Calculations on an osmium substitutional on silicon in β-Si$_3$N$_4$ (overall spin moment 0 μB when the defect charge is 0, 1 μB when it is -1) with HISS + one-dimensional multiphonon theory with HSE06 coupling (remark: from an extrapolated curve; depends on where the coupling is taken; such values missed their lab check badly, and real capture can be far faster) yield a direct MPE electron capture cross section at 300 K (initial charge 0) of 7e-23 cm².
With r2SCAN + one-dimensional multiphonon theory with HSE06 coupling, we obtain for a zinc interstitial defect in zinc-blende Si$_{0.5}$Ge$_{0.5}$ in F-43m, no. 216 (ordered alloy, total magnetic moment 1 μB for q = +1 and 0 μB for q = 0) (remark: other routes probably dominate; such values missed their lab check badly, and real capture can be far faster) a hole capture cross section by direct multiphonon emission at 300 K for the defect in charge state 0 of 1.9e-22 cm².
With HISS + one-dimensional multiphonon theory with HSE06 coupling, we obtain for a platinum substitutional on hafnium in monoclinic ordered Hf$_{0.5}$Zr$_{0.5}$O$_2$ in Pc, no. 7 (overall spin moment 1 μB when the defect charge is +1, 0 μB when it is 0) (remark: the host also self-traps holes; from an extrapolated curve; such values missed their lab check badly, and real capture can be far faster) a hole capture cross section by direct multiphonon emission at 300 K for the defect in charge state 0 of 7e-15 cm².
With HSE06 + one-dimensional multiphonon theory, we obtain for a substitutional iron dopant in c-Si (overall spin moment 3 μB when the defect charge is +1, 4 μB when it is 0) (remark: the spin is unsure; the carrier changes its orbital on the way; from an extrapolated curve; such values missed their lab check badly, and real capture can be far faster) a hole capture cross section by direct multiphonon emission at 300 K for the defect in charge state 0 of 4.1e-14 cm², a hole capture cross section by direct multiphonon emission at 150 K for the defect in charge state 0 of 6.1e-14 cm², a hole capture cross section by direct multiphonon emission at 450 K for the defect in charge state 0 of 3.1e-14 cm², a direct multiphonon hole capture coefficient at 300 K for the defect in charge state 0 of 6.4e-07 cm³/s and a local Arrhenius activation energy of the cross-section for capturing a hole at charge 0, near 300 K of -0.02 eV.
With r2SCAN + one-dimensional multiphonon theory with HSE06 coupling, we obtain for a gold substitutional on silicon in α-quartz SiO$_2$ (overall spin moment 2 μB when the defect charge is +1, 1 μB when it is 0) (remark: the carrier changes its orbital on the way; one vibration describes it poorly; from an extrapolated curve; such values missed their lab check badly, and real capture can be far faster) a hole capture cross section by direct multiphonon emission at 300 K for the defect in charge state 0 of 9e-15 cm².
With HISS + one-dimensional multiphonon theory with HSE06 coupling, we obtain for Br on O's site in α-Al2O3 in R-3c (net spin 1 μB at charge +2 and 0 μB at charge +1, in a metastable form at charge +1) (remark: one charge is never the lowest (negative U); from an extrapolated curve; other routes probably dominate; such values missed their lab check badly, and real capture can be far faster) a hole capture cross section by direct multiphonon emission at 300 K for the defect in charge state +1 of 3e-21 cm².
Calculations on a barium substitutional on hafnium in monoclinic HfO$_2$ in P2$_1$/c, no. 14 (overall spin moment 1 μB when the defect charge is -1, 0 μB when it is -2) with r2SCAN + one-dimensional multiphonon theory with HSE06 coupling (remark: one charge is never the lowest (negative U); the host also self-traps holes; from an extrapolated curve; other routes probably dominate; near or past the s-wave limit, so it only shows fast capture; depends on where the coupling is taken; such values missed their lab check badly, and real capture can be far faster) yield a hole capture cross section by direct multiphonon emission at 300 K for the defect in charge state -2 of 2.2e-14 cm².
With r2SCAN + one-dimensional multiphonon theory with HSE06 coupling, we obtain for O on P's site next to Zn on Ga's site in zinc-blende GaP in F-43m (net spin 0 μB at charge 0 and 1 μB at charge -1) (remark: one charge is never the lowest (negative U); one vibration describes it poorly; from an extrapolated curve; such values missed their lab check badly, and real capture can be far faster) a direct MPE electron capture cross section at 300 K (initial charge 0) of 1.4e-14 cm².
Calculations on N on O's site in InGaZnO4 in P2/m (with its cations ordered, on the O site with 2 Ga + 2 Zn neighbours at a mean 2.03 Å, net spin 1 μB at charge 0 and 0 μB at charge -1) with HSE06 + one-dimensional multiphonon theory (remark: other routes probably dominate; near or past the s-wave limit, so it only shows fast capture; depends on where the coupling is taken; such values missed their lab check badly, and real capture can be far faster) yield a hole capture cross section by direct multiphonon emission at 300 K for the defect in charge state -1 of 1.7e-17 cm², a hole capture cross section by direct multiphonon emission at 150 K for the defect in charge state -1 of 6.5e-18 cm², a hole capture cross section by direct multiphonon emission at 450 K for the defect in charge state -1 of 5.6e-17 cm², a direct multiphonon hole capture coefficient at 300 K for the defect in charge state -1 of 1.3e-10 cm³/s and a local Arrhenius activation energy of the cross-section for capturing a hole at charge -1, near 300 K of 0.06 eV.
With HISS + one-dimensional multiphonon theory with HSE06 coupling, we obtain for the vacancy-gallium pair (V$_{Ge}$–Ga$_{Ge}$) in Ge-I (overall spin moment 0 μB when the defect charge is -1, 1 μB when it is -2) (remark: the spin is unsure; such values missed their lab check badly, and real capture can be far faster) a direct MPE electron capture cross section at 300 K (initial charge -1) of 3.9e-22 cm².
With r2SCAN + one-dimensional multiphonon theory with HSE06 coupling, we obtain for a ruthenium substitutional on gallium in hexagonal GaN (net magnetization 3 μB (q = 0), 4 μB (q = -1), metastable geometry for q = 0) (remark: a lower electronic state was found; the spin is unsure; the carrier changes its orbital on the way; from an extrapolated curve; other routes probably dominate; such values missed their lab check badly, and real capture can be far faster) a hole capture cross section by direct multiphonon emission at 300 K for the defect in charge state -1 of 6.3e-24 cm².
With HISS + one-dimensional multiphonon theory with HSE06 coupling, we obtain for a vacancy of O next to interstitial H in β-Ga2O3 in C2/m (on the O site with 3 Ga neighbours at a mean 1.91 Å, net spin 1 μB at charge +2 and 0 μB at charge +1, in a metastable form at charge +1) (remark: one charge is never the lowest (negative U); the pair isn't bound at some charges; near or past the s-wave limit, so it only shows fast capture; such values missed their lab check badly, and real capture can be far faster) a direct MPE electron capture cross section at 300 K (initial charge +2) of 4.3e-15 cm².
With HSE06 + one-dimensional multiphonon theory, we obtain for a platinum substitutional on silicon in 4H-SiC (h configuration on the Si sublattice, M(q = -1) = 3 μ_B, M(q = -2) = 2 μ_B) (remark: from an extrapolated curve; such values missed their lab check badly, and real capture can be far faster) a direct MPE electron capture cross section at 300 K (initial charge -1) of 3e-17 cm², a direct MPE electron capture cross section at 150 K (initial charge -1) of 7.5e-18 cm², a direct MPE electron capture cross section at 450 K (initial charge -1) of 5.9e-17 cm², a direct multiphonon rate coefficient for electron capture at T = 300 K into the defect with initial charge q = -1 of 5.9e-10 cm³/s and a local Arrhenius activation energy of the electron-capture cross-section σ$_n$ at about 300 K, trap charge -1 before capture of 0.05 eV.
With HSE06 + one-dimensional multiphonon theory, we obtain for Os on Zr's site in monoclinic ZrO2 in P21/c (net spin 1 μB at charge +3 and 2 μB at charge +2) (remark: the host also self-traps holes; other routes probably dominate; the repulsion is overstated; such values missed their lab check badly, and real capture can be far faster) a hole capture cross section by direct multiphonon emission at 300 K for the defect in charge state +2 of 1.5e-21 cm², a hole capture cross section by direct multiphonon emission at 150 K for the defect in charge state +2 of 6.9e-23 cm², a hole capture cross section by direct multiphonon emission at 450 K for the defect in charge state +2 of 5.7e-21 cm², a direct multiphonon hole capture coefficient at 300 K for the defect in charge state +2 of 9.4e-15 cm³/s and a local Arrhenius activation energy of the cross-section for capturing a hole at charge +2, near 300 K of 0.10 eV.
With HISS + one-dimensional multiphonon theory with HSE06 coupling, we obtain for a phosphorus substitutional on gallium in zinc-blende GaAs in F-43m, no. 216 (overall spin moment 0 μB when the defect charge is +2, 1 μB when it is +1) (remark: from an extrapolated curve; other routes probably dominate; such values missed their lab check badly, and real capture can be far faster) a direct MPE electron capture cross section at 300 K (initial charge +2) of 3e-19 cm².